DFT results

Mo3 Se7 Te1 V1 in Cm, #8, substitutional iodine on the selenium site (I$_{\mathrm{Se}}$) (site 3 of 5), 1 in 28 | SOGGA11 (remark: doubtful: it includes the strain energy of another functional's geometry) | energy of substitution: 0.7 eV
Ca2 Mg1 O3 (001) in Immm, #71, 4.9 Å film | r2SCAN+D4 | theoretical band-gap energy: 1.8 eV
triclinic BiTaO$_{4}$ | r2SCAN+D3(BJ)-ATM | formation energy from the elements: -2.4 eV per atom
Ca2 O4 Sn1 (100) in Pbam, #55, 5.7 Å film | r2SCAN+rVV10 | surface energy per unit area: 1.9 J m-2
Hf3 Mg5 in P4/mmm, #123, substitutional lead on the magnesium site (Pb$_{\mathrm{Mg}}$) (site 3 of 3), 1 in 20 | r2SCAN (remark: doubtful) | energy of substitution: -0.3 eV
Ru1 Ti2 in Fmmm, #69 | PBEsol | DOS within ~0.4 eV of E$_{F}$: 1.001 states/eV per atom
Al2 Hf6 Ru1 in P$\bar{6}$2m, #189, neutral ruthenium-on-hafnium antisite defect (Ru$_{\mathrm{Hf}}$) (13-fold site), 27-atom cell | HSEsol | DOS within ~0.4 eV of E$_{F}$: 0.664 states/eV per atom
C4 Ta1 V5 in C2/m, #12 | MACE-MPA-0 (machine-learned potential) | modulus of rigidity (Hill average): 107.9 GPa | E$_{VRH}$: 282.6 GPa | VRH Poisson's ratio: 0.309 | polycrystalline longitudinal sound velocity: 7.260 km/s | polycrystalline transverse sound velocity: 3.816 km/s | Debye temperature Θ$_{D}$ from the average sound velocity: 574.1 K
Br4 Cs5 H1 in Fmmm, #69, substitutional selenium on the bromine site (Se$_{\mathrm{Br}}$) (site 2 of 2), 1 in 12 | r2SCAN+D3(BJ) (remark: doubtful: the run may have ended in a false, metastable or unconverged electronic or spin state) | net magnetic moment of the simulation cell (spin only): 1 μB | largest local magnetic moment (spin contribution): 0.654 μB
C2 P1 Sn1 Ta4, (11$\bar{2}$0)-oriented film, about 8 Å thick (on the ordered crystal's own axes), with Al for the outermost Sn | PBEsol | work function φ: 4.2 eV
Cd2Hg2SeTe3 in P-4m2 | MACE-MPA-0 (machine-learned potential) | incompressibility: 35 GPa
Be3 Ge1 Li6 Si2 in Imm2, #44 | optB88-vdW | cell volume per atom: 12 A^3/atom
Ru2 Ti3 W1 (110) in P4/mmm, #123, 8.7 Å film | r2SCAN | surface energy per unit area: 2.8 J m-2
Sc1 V2 (110) in I4/mmm, #139, 9.0 Å film | HSE06 | DOS within ~0.2 eV of E$_{F}$: 0.401 states/eV per atom
In5 N2 P2 Sb1 in I$\bar{4}$m2, #119 | r2SCAN (remark: doubtful) | DOS within ~0.2 eV of E$_{F}$: 0.174 states/eV per atom
Co1 Ni2 Pt1 Si5 in P3m1, #156 | r2SCAN+rVV10 | cell volume per atom: 13 A^3/atom
Cd2 Mg1 S1 Te2 in P3m1, #156 | PBEsol | direction-averaged hole mass m$_{h}$ (harmonic mean): 0.227 m₀ | modulus of rigidity (Hill average): 13.52 GPa | E$_{VRH}$: 36.75 GPa | elastic constant C$_{11}$: 65.46 GPa | elastic constant C$_{12}$: 32.88 GPa
Ca3 Mg2 Nb1 O6 in C2, #5 | PBEsol | formation energy from the elements: -2.6 eV per atom
MoVS2Se2 in P-6m2, Bi substituting for Mo, 1 in 4 | rVV10 | DOS within ~0.4 eV of E$_{F}$: 0.626 states/eV per atom | spin polarization near the Fermi level: -17.00 % | net magnetic moment of the simulation cell (spin only): 2.965 μB | largest local magnetic moment (spin contribution): 0.711 μB
oP10-CrB$_{4}$ (001), 5.7 Å film | LDA | DOS within ~0.2 eV of E$_{F}$: 0.499 states/eV per atom
Al2 Ni1 Ti1 in P3m1, #156 | r2SCAN | length of lattice vector a: 2.800 Å | c-axis length: 8.485 Å
Pd5 Ti3 in P4/mmm, #123, substitutional cadmium on the palladium site (Cd$_{\mathrm{Pd}}$) (next to 2 Pd and 8 Ti), 1 in 20 | HSE06 | energy of substitution: 1.3 eV
F6 Ir1 K1 in R$\bar{3}$m, #166 | r2SCAN (remark: doubtful) | average electron effective mass: 6.19 m₀
Ag5 Al7 in P2/m, #10, substitutional silicon on the aluminum site (Si$_{\mathrm{Al}}$) (next to 7 Ag and 5 Al), 1 in 14 | r2SCAN | length of lattice vector a: 5.767 Å | b-axis lattice constant: 3.927 Å | c-axis length: 9.116 Å | ⟨d⟩ from the doped site to its 12 NNs: 2.847 Å | per-atom volume change ΔV/V$_{0}$: -0.293 %